First-principles data

formula; system; functional; remark; result
gaseous MnBr2; -; ωB97M-V//PBE0-D3(BJ); -; ground-state spin multiplicity, M = 2S + 1 6
gaseous Mo(O)HBr2; -; ωB97M-V//PBE0-D3(BJ); -; ground-state spin multiplicity, M = 2S + 1 2
gaseous RuCl3(NH2); name: amidotrichlororuthenium; ωB97M-V//ωB97X-D3(BJ); -; spin multiplicity of the lowest electronic state 1
gaseous Fe(EtCp)2; -; ωB97M-V//PBE0-D3(BJ); -; ground-state spin multiplicity, M = 2S + 1 1
gaseous WO(NH2)⁻; anion of: amidooxotungsten; ωB97M-V//ωB97X-D3(BJ); a ground state's spin is unsure; spin multiplicity of the lowest electronic state 3
gaseous RhCp(CO)(CNMe); CNMe: methyl isocyanide; ωB97M-V//PBE0-D3(BJ); -; ground-state spin multiplicity, M = 2S + 1 1
gaseous RhCp(CO); -; ωB97M-V//ωB97X-D3(BJ); -; spin multiplicity M of the ground electronic state 1
gaseous TaCl(OMe)⁺; cation of: chloro(methoxo)tantalum; ωB97M-V//ωB97X-D3(BJ); -; spin multiplicity of the lowest electronic state 3
gaseous AlCl(OH)⁻; anion of: chloro(hydroxo)aluminium; ωB97M-V//ωB97X-D3(BJ); -; spin multiplicity of the lowest electronic state 1
gaseous SbO(OH)2⁺; rearranged, cation of: dihydroxooxoantimony; ωB97M-V//ωB97X-D3(BJ); -; spin multiplicity of the lowest electronic state 1
gaseous Ir(OAc)3⁺; cation of: tris(acetato)iridium; ωB97M-V//ωB97X-D3(BJ); -; spin multiplicity of the lowest electronic state 2
gaseous WBr3; -; ωB97M-V//PBE0-D3(BJ); -; ground-state spin multiplicity, M = 2S + 1 4